{"compound": "In3P2As", "space_group": "P63mc", "method": "PBEsol", "Debye temperature (elastic) [K]": 270.9}
{"compound": "ordered Cd0.2Zn0.8S0.8Se0.2", "space_group": "R3m", "method": "PBEsol", "Debye temperature (elastic) [K]": 298.9}
{"compound": "CdBePH", "space_group": "P3m1", "method": "PBEsol", "Debye temperature (elastic) [K]": 310.9}
{"compound": "As1 F5 K1 O1 Rb1", "space_group": "Imm2", "method": "SevenNet-0+D3(BJ) (machine-learned potential)", "Debye temperature (elastic) [K]": 201.2}
{"compound": "Al2 K2 Po3 Te1", "space_group": "Fmm2", "method": "PET-MAD-S 1.6 (machine-learned potential)", "Debye temperature (elastic) [K]": 160.9}
{"compound": "ordered Sc0.2Al0.4Ga0.4N", "space_group": "R3m", "method": "PBEsol", "Debye temperature (elastic) [K]": 586.8}
{"compound": "NbV2Zn3", "space_group": "C2/m", "method": "PBEsol", "Debye temperature (elastic) [K]": 374.6}
{"compound": "Al2 Pt1 Ru1", "space_group": "P4/mmm", "method": "PBEsol", "Debye temperature (elastic) [K]": 460.2}
{"compound": "ordered Mg0.5Cd0.5Y", "space_group": "P4mm", "method": "PBEsol", "Debye temperature (elastic) [K]": 254.4}
{"compound": "La2 O7 Ti2", "space_group": "C2/m", "method": "PBEsol", "Debye temperature (elastic) [K]": 312.4}
{"compound": "F1 H4 K5", "space_group": "R-3m", "method": "AM05", "Debye temperature (elastic) [K]": 316.0}
{"compound": "C4 Hf1 W1 Zr2", "space_group": "Pmmm", "method": "PBEsol", "Debye temperature (elastic) [K]": 633.7}
{"compound": "Al1 Na1 Te4 Zn2", "space_group": "I-42m", "method": "HSE06", "Debye temperature (elastic) [K]": 184.8}
{"compound": "Ag2 S2 Sr1", "space_group": "P-3m1", "method": "LDA", "Debye temperature (elastic) [K]": 259.8}
{"compound": "ordered In0.2Ga0.8As0.8Sb0.2", "space_group": "Imm2", "method": "PBEsol", "Debye temperature (elastic) [K]": 289.2}
{"compound": "In2BP3", "space_group": "I-4m2", "method": "rev-vdW-DF2", "Debye temperature (elastic) [K]": 349.5}
{"compound": "ordered Cd0.5Hg0.25Zn0.25S", "space_group": "P-4m2", "method": "PBEsol", "Debye temperature (elastic) [K]": 223.5}
{"compound": "ordered KLiSe0.5Te0.5", "space_group": "P4mm", "method": "PBEsol", "Debye temperature (elastic) [K]": 237.5}
{"compound": "Ba1 K1 O6 Sc2", "space_group": "P4/mmm", "method": "PBEsol", "Debye temperature (elastic) [K]": 432.2}
{"compound": "Cl2 Pb2 Te1", "space_group": "P-3m1", "method": "PBEsol", "Debye temperature (elastic) [K]": 147.6}
{"compound": "Ca2 O3 Zn1", "space_group": "Cc", "method": "PBEsol", "Debye temperature (elastic) [K]": 308.3}
{"compound": "As2 P1 Sb3 Y6", "space_group": "C2/m", "method": "PBEsol", "Debye temperature (elastic) [K]": 312.7}
{"compound": "O8 Ru3 W1", "space_group": "Immm", "method": "PBEsol", "Debye temperature (elastic) [K]": 514.7}
{"compound": "NaCa2TaO5", "space_group": "Immm", "method": "CAM-B3LYP", "Debye temperature (elastic) [K]": 439.8}
{"compound": "In2Ga3AlP6", "space_group": "Pmm2", "method": "GFN1-xTB (tight binding)", "Debye temperature (elastic) [K]": 348.2}
{"compound": "ZrSiC2", "space_group": "P63mc", "method": "r2SCAN", "Debye temperature (elastic) [K]": 475.9}
{"compound": "Nb2W2CN3", "space_group": "Pmm2", "method": "PBEsol", "Debye temperature (elastic) [K]": 643.9}
{"compound": "CaYLiS3", "space_group": "C2/m", "method": "PBEsol", "Debye temperature (elastic) [K]": 414.7}
{"compound": "Hf1 P1 Se1", "space_group": "Immm", "method": "PBEsol", "Debye temperature (elastic) [K]": 386.2}
{"compound": "GaAlNP", "space_group": "Pmc21", "method": "PET-OMAD-S (machine-learned potential)", "Debye temperature (elastic) [K]": 540.4}
{"compound": "Ni2Ag5", "space_group": "C2/m", "method": "PBEsol", "Debye temperature (elastic) [K]": 263.8}
{"compound": "Ag1 Sn1 Zn1", "space_group": "F-43m", "method": "PBEsol", "Debye temperature (elastic) [K]": 147.2}